DFT (PBE) run on NiPtSi2 (Pmn21) finished: density of states within about 0.2 eV of the Fermi energy = 0.293 states/eV per atom